DFT results

formula, space group, system, method, remark, result
SnCu4Mg, No. 216, "Ga atom occupying a Mg lattice site, site fraction 1/4", r2SCAN, -, a-axis lattice constant 6.985 angstrom; average of the 16 shortest interatomic distances from the doping site 2.928 angstrom; relative change in mean atomic volume -0.195 %
Ga2AlN3, No. 36, "O atom occupying a N lattice site (next to 2 Al and 2 Ga), 16.7% O doping", PBEsol, -, a-axis lattice constant 9.463 angstrom; cell length b 5.554 angstrom; cell length c 5.189 angstrom; average of the 4 shortest interatomic distances from the doping site 2.011 angstrom; relative change in mean atomic volume 2.752 %
In3GaSe4, P3m1, "P substituting for Se (site 1 of 4), 1 in 16", PBE+D3(BJ), -, a-axis lattice constant 3.979 angstrom; cell length c 16.37 angstrom; average of the 3 shortest interatomic distances from the doping site 2.503 angstrom; relative change in mean atomic volume -1.069 %
ordered W0.75Mo0.25Se2, No. 44, "Cr atom occupying a W lattice site (site 2 of 2), site fraction 1/6", rVV10, doubtful, a-axis lattice constant 3.345 angstrom; cell length b 26.25 angstrom; cell length c 5.794 angstrom; average of the 6 shortest interatomic distances from the doping site 2.500 angstrom; relative change in mean atomic volume -0.795 %